Calculations on Ta5Nb3Mn4In4 (I4mm, No. 107) (under 7.5 GPa) with DFT (r2SCAN) yield a lattice constant a of 5.833 angstrom, a lattice parameter c of 15.31 angstrom, a ρ of 11.87 g/cm³, a mean NN distance of 2.663 angstrom, a shortest center-to-vertex distance in the Nb coordination polyhedron of 2.589 angstrom and a longest Nb bond length in the first coordination shell of 3.118 angstrom.

With DFT (PBEsol), we obtain for In2Ga5PBi6 (R3m, No. 160) an electronic density of states near the Fermi level (within about 0.4 eV) of 0.159 states/eV per atom.

Calculations on Sc2Sb2Se3Te3 (Pm) with r2SCAN+D3(BJ) yield a shortest center-to-vertex distance in the Te coordination polyhedron of 2.705 angstrom and a longest Te bond length in the first coordination shell of 3.067 angstrom.

Calculations on Ag9Zn2 (C2/m, No. 12) with hybrid DFT (HSE06) (remark: doubtful: it includes the strain energy of another functional's geometry) yield an E_f of -0.02 eV per atom.

With DFT (PBEsol), we obtain for Sn4SSe2Te (P4/mmm, No. 123) an E_f of -0.38 eV per atom.

Calculations on Cu2HgSiSeS2Te (Cm, No. 8) (+1% uniaxial deformation along [001]) with DFT (PBEsol) (remark: doubtful) yield an electron band mass of 0.11 m0.

Calculations on Pb2CaB6O12 (R-3, No. 148) ((0001) plane strained biaxially by -2.25%) with HSE06+BSE yield a binding energy of the lowest zero-momentum exciton of 0.826 eV and a n(589 nm) with excitonic effects of 1.996.

Calculations on TaVSi2As2 (P4mm, No. 99) with DFT (r2SCAN) yield a lattice constant a of 3.446 angstrom, a lattice parameter c of 7.668 angstrom, a ρ of 7.985 g/cm³, a mean NN distance of 2.559 angstrom, a shortest center-to-vertex distance in the V coordination polyhedron of 2.544 angstrom and a longest V bond length in the first coordination shell of 2.695 angstrom.

Calculations on C20H12As4S4 (C2/c, No. 15) with HSE06+D3(BJ) yield an E_f of 0.11 eV per atom.

Calculations on paramontroseite VO2 (+1% uniaxial deformation along [001]) with BEEF-vdW yield an electronic density of states near the Fermi level (within about 0.4 eV) of 0.508 states/eV per atom, a spin polarization near EF of 95.69 % and a largest local spin magnetic moment μ_spin of 1.050 μ_B.

Calculations on Nb2V2Pt (Pm, No. 6) (Pm ordering, 52% unlike pairs) with DFT (PBEsol) yield a computed energy band gap of 0.00 eV.

With PBEsol+DMFT, we obtain for NiAu2CuIn2 (P3m1, No. 156) a largest persistent d-electron local moment in the paramagnet of 0.068 μ_B, a largest instantaneous d-shell magnetic moment of 0.939 μ_B and a quasiparticle mass renormalisation of 1.184.

Calculations on Pb3CdSnTe5 (R3m, No. 160) ((0001) plane strained biaxially by +1.6%) with DFT (r2SCAN) yield a computed direct gap Eg,dir of 0.848 eV.

With DFT (r2SCAN), we obtain for Ta2VFe3 (R-3m, No. 166) (under biaxial strain of +4.5% in the (0001) plane, other dimensions fixed) (remark: doubtful) a net magnetization of 1.02 μB/atom.

With hybrid DFT (HSE06), we obtain for NaNi2In2 (C2/m, No. 12) an electronic density of states near the Fermi level (within about 0.2 eV) of 0.398 states/eV per atom, a polycrystalline shear modulus in the Voigt-Reuss-Hill approximation of 20.38 GPa, a modulus of elasticity (Hill average) of 54.51 GPa, a Poisson's ratio (Voigt–Reuss–Hill average) of 0.338, a polycrystalline P-wave velocity of 3.672 km s⁻¹ and a transverse wave speed cT in a polycrystalline solid of 1.818 km s⁻¹.

With PBEsol+DMFT, we obtain for Mn7Pb (Fm-3m, No. 225) a largest persistent d-electron local moment in the paramagnet of 3.823 μ_B and a largest instantaneous d-shell magnetic moment of 3.914 μ_B.